Computed values

Compound, Case, Method, Remark, ¹⁷O C_Q [MHz], Quadrupolar asymmetry
melt-quenched amorphous InGaZnO4 (quench rate 270 K/ps), "O atom (neighbours Ga at 1.84 Å (which has 4 O), Zn at 2.02 Å (4 O), In at 2.03 Å (4 O); 3.01 Å from the defect) at an O vacancy (charge 0; the missing O was bonded to 1 In and 2 Zn; nearest metals Zn at 1.7 Å, Zn at 1.7 Å, In at 2.5 Å, Ga at 3.6 Å and Zn at 3.6 Å)", LAK on r2SCAN geometries, such values missed their lab check; a learned potential made the glass, 5.49, 0.12